Computed values

[PBE] LaLuAl2O6 (R32): enthalpy of formation = -3.25 eV/atom
[PBEsol] Ti3WGe8 (Amm2): enthalpy of formation = -0.19 eV/atom
[PBE+U] MgCoMo2O8 (C2/m): enthalpy of formation = -2.16 eV/atom
[PBEsol] AsKSn (P63/mmc): enthalpy of formation = -0.18 eV/atom
[PET-OMat-S (machine-learned potential)] HgMgSeTe (P3m1): enthalpy of formation = -0.62 eV/atom
[PBEsol] strontium selenate (SrSeO4) (F-43m): enthalpy of formation = -1.44 eV/atom [measured: SrSeO4 (P21/c): formation enthalpy = -1143 kJ/mol (298 K)]
[LDA] Ge2Sc2Te5 (P-3m1): enthalpy of formation = -0.71 eV/atom
[LDA] 2H-SSeW (P63mc): enthalpy of formation = -0.81 eV/atom